DFT results

formula, space group, system, theory, remark, Voronoi spin population of the atom [electrons]
orthorhombic hafnium(IV) oxide (HfO2), "Pca21, no. 29", "H_i-F_O pair, charge -1, spin 1/2, on the O site with 3 Hf at a mean 2.10 Å, about C1 symmetry, nucleus: Hf with 6 O at 2.10 to 2.41 Å, 1 F at 2.13 Å and 1 H at 2.19 Å, 3.52 Å from the atom with the most spin", r2SCAN on HSE06 geometries, this charge is never the stable one; the electron may be partly the host's own, 0.182